Simulation summary

compound; symmetry; system; functional; remark; result; measured
tetragonal GaBF4; I-42m; -; r²SCAN; -; formation energy -2.6 eV per atom; -
monoclinic Cd2NiO4(1 0 0) surface; C2/m; treated as non-magnetic; r²SCAN+U; -; ionization energy 5.3 eV; -
orthorhombic BaLaAgO2; Cmcm; -; r²SCAN; -; volume 26 Å³ per atom; -
monoclinic CaFeScO4(2 0 1) surface; P21/m; -; r²SCAN+U; may be polar; surface energy 1.5 J/m²; -
Hf3CoIr2Bi3; Imm2; (001) surface, no spin; r²SCAN; may be polar; surface energy 1.7 J/m²; -
rhombohedral Cu2In3Al; R3m; -; r²SCAN; -; formation energy -0.1 eV per atom; -
monoclinic ZnSi2PN5; Cm; -; HSE; -; computed band gap 4.1 eV; -
rhombohedral GdLuO3; R-3; temperature: 300; Boltzmann equation in r²SCAN; without scattering by spins; "mean lattice thermal conductivity in r2SCAN at 300 K 11.0 W/(m K); lattice thermal conductivity in its worst direction at 300 K by the Boltzmann equation in r2SCAN 10.29 W/(m K); ratio of the best direction's lattice thermal conductivity to the worst's at 300 K by the Boltzmann equation in r2SCAN 1.11"; -
Sc2HfB4N; R-3m; -; r²SCAN; -; volume 10 Å³ per atom; -
fcc Nd; Fm-3m; -; r²SCAN+rVV10; -; "density 6.87 g/cm³; states at Fermi level 1.318 per eV per atom"; Nd (phase not stated): density 7 g/cm³ (293 K, one allotrope, not named)
cubic Zr3Ni2AlN(1 1 0) surface; Fd-3m; treated as non-magnetic; r²SCAN; -; surface energy 2.1 J/m²; -
cubic Ag3VSe4; P-43m; -; r²SCAN+rVV10; -; magnetic moment 0.0 μB per atom; -
Li2LaAlS4; I-42m; -; r²SCAN; -; computed band gap 2.6 eV; -
monoclinic TiSe3; P21/m; -; r²SCAN+rVV10; -; formation energy -1.0 eV per atom; -
trirutile MgSb2O6; -; temperature: 300; HSE; -; "lattice thermal conductivity in its best direction at 300 K by the Boltzmann equation in HSE06 32.20 W/(m K); mean lattice thermal conductivity with one isotope of each element at 300 K by the Boltzmann equation in HSE06 29.18 W/(m K); share of the heat-carrying phonons' scattering that is by four-phonon collisions at 300 K by the Boltzmann equation in HSE06 2.3 %; free path beyond which half of the heat is carried at 300 K by the Boltzmann equation in HSE06 105.2 nm; lattice thermal conductivity along a at 300 K by the Boltzmann equation in HSE06 27.07 W/(m K); lattice thermal conductivity along b at 300 K by the Boltzmann equation in HSE06 27.07 W/(m K)"; -
orthorhombic Na5InSe4(0 1 1) surface; Pbca; -; r²SCAN+rVV10; -; surface energy 0.4 J/m²; -
hexagonal Zr3B4S; P63/mmc; -; r²SCAN; -; phonon-limited resistivity at 300 K along the best direction in r2SCAN 8.90 μΩ cm; -
trigonal K3BaMn6Ga2As8; P-3m1; -; r²SCAN; -; "density 4.52 g/cm³; energy above competing phases 45 meV/atom; cohesive energy 3.29 eV/atom; states at Fermi level 0.09 per eV per atom"; -
wurtzite CdSe; P63mc; -; AMSET (on HSE06's bands); -; "mobility of electrons in the photodiode 427.0 cm²/(V s); mobility of holes in the photodiode 21.5 cm²/(V s)"; -
hafnon (HfSiO4); -; -; DD-r²SCANH with spin-orbit coupling; -; excess of the least direct gap over the band gap by DD-r2SCANH 0.40 eV; -
monoclinic BaSrMg2Zn2P4; P21/m; -; HSE; with a line 99% as strong at 165 cm⁻¹; frequency of the strongest infrared line in HSE06 285 cm⁻¹; -
Nd2CuSbSe5; Pnma; -; r²SCAN+rVV10; -; bulk modulus 62 GPa; -
tetragonal MgOs2O6; P42/mnm; temperature: 300, grain: 50; r²SCAN; without scattering by spins; "lattice thermal conductivity in its best direction at 300 K by the Boltzmann equation in r2SCAN 24.57 W/(m K); mean lattice thermal conductivity with one isotope of each element at 300 K by the Boltzmann equation in r2SCAN 23.96 W/(m K); lattice thermal conductivity along a at 300 K by the Boltzmann equation in r2SCAN 23.17 W/(m K); lattice thermal conductivity along b at 300 K by the Boltzmann equation in r2SCAN 23.17 W/(m K); lattice thermal conductivity along c at 300 K by the Boltzmann equation in r2SCAN 24.57 W/(m K)"; -
trigonal Th2CO2; P-3m1; -; r²SCAN; -; bulk modulus 174 GPa; -